DFT results

VP<sub>2</sub>O<sub>7</sub>(100) surface (P2<sub>1</sub>, no. 4), outermost layer O, subsurface O by r²SCAN+U -> calculated band gap at the surface 1.11 eV
RbCaLaBr<sub>6</sub> (P-31c, no. 163), neutral point defect Va<sub>Rb</sub>, Rb-rich by r²SCAN+rVV10 -> formation energy of the unrelaxed defect 5.81 eV
Cd<sub>2</sub>AsCl<sub>2</sub> (P2<sub>1</sub>/c, no. 14), point defect F<sub>Cl</sub>, site 4e, (x, y, z) = (0.24, 0.53, 0.69), μ limit with the lowest defect E<sub>form</sub> by r²SCAN+rVV10 with HSE06 band edges (remark: further charges may be stable) -> ΔH<sub>f</sub> (E<sub>F</sub> = E<sub>VBM</sub> + E<sub>g</sub>/2) 0.37 eV
LaIrSi (P2<sub>1</sub>3, no. 198), dilute-limit As incorporation by r²SCAN (remark: it replaces Si) -> dissolution energy at saturation 1.15 eV, misfit volume ΔV 0.3 Å³ per solute atom
FeIr<sub>3</sub> (Pm-3m, no. 221), iron–iridium anti-site defect pair, charge: 0 by r²SCAN -> swap energy ΔE<sub>swap</sub> for two nearby atoms 0.14 eV
C<sub>14</sub>H<sub>12</sub>CdN<sub>8</sub>S<sub>2</sub>(011) surface (P-1, no. 2), outermost layer H (out of HN), subsurface H (out of CH), H, C (out of CS) and H, from the bulk band edges by r²SCAN+rVV10 -> E<sub>vac</sub> − E<sub>VBM</sub> 5.75 eV
Ba3SrO4 (Cmmm), K on Ba's site, site 2a at 0 0 0 by r²SCAN with HSE06 band edges (remark: further charges may be stable) -> no. of unpaired e⁻ (charge 0) 1, no. of unpaired e⁻ (charge -1) 0.00
monoclinic SiAs (C2/m, no. 12), point defect H<sub>i</sub>, growth conditions most conducive to defect formation by r²SCAN+rVV10 with HSE06 band edges -> defect formation energy of the +1 charge state for E<sub>F</sub> at the valence band edge 1.06 eV, defect formation energy of the 0 charge state for E<sub>F</sub> at the valence band edge 2.32 eV, defect formation energy of the -1 charge state for E<sub>F</sub> at the valence band edge 2.48 eV
half-Heusler ThPtSn(100) surface, outermost layer half a plane of Pt, subsurface ThSn by r²SCAN -> E<sub>surf</sub> 1.27 J m-2
beta-Gd<sub>2</sub>B<sub>4</sub>O<sub>9</sub>(100) surface, outermost layer O, subsurface half a plane of B, O, Gd, O and 3 O by r²SCAN -> occupied surface-state energy relative to the VBM 0.30 eV, lowest empty surface level below the bottom of the conduction band 0.35 eV, mean of the two principal surface stresses (tension positive) 0.6 N/m
NiS3O9 (Cc), (010) surface, ending in half a plane of Ni over O by r²SCAN+U -> E<sub>surf</sub> 0.33 J m-2
LaCu<sub>2</sub>Si<sub>2</sub> (I4/mmm, no. 139), neutral point defect Va<sub>Si</sub>, Si-rich by r²SCAN -> defect formation energy 2.38 eV
cubic Sc<sub>2</sub>O<sub>3</sub>, (Mg<sub>Sc</sub> + Mg<sub>Sc</sub>) complex by HSE (remark: shallow levels aren't counted) -> min. stable charge state -2 e
M'-YTaO<sub>4</sub>, point defect Ta<sub>Y</sub> by DD-RSH-CAM -> (1−/2−) thermodynamic transition level above the valence band edge 6.13 eV, (1−/2−) thermodynamic transition level below the conduction band edge 0.81 eV, (2−/3−) thermodynamic transition level above the valence band edge 6.30 eV, (2−/3−) thermodynamic transition level below the conduction band edge 0.63 eV, (3−/4−) thermodynamic transition level above the valence band edge 6.84 eV, (3−/4−) thermodynamic transition level below the conduction band edge 0.09 eV
RbBiCr<sub>4</sub>O<sub>14</sub> (P2<sub>1</sub>/c, no. 14), point defect N<sub>O</sub>, Wyckoff 4e, x = 0.31, y = 0.1, z = 0.8, equilibrated with the competing phases the compound would decompose into by r²SCAN with HSE06 band edges (remark: further charges may be stable) -> ΔH<sub>f</sub> (E<sub>F</sub> = E<sub>VBM</sub> + E<sub>g</sub>/2) 4.85 eV
Sr<sub>4</sub>RhTaO<sub>8</sub>(010) surface (Cmmm, no. 65), outermost layer 2 O, subsurface 2 Sr by r²SCAN -> shift of the outer O atoms toward the vacuum, relative to the slab midplane 0.00 angstrom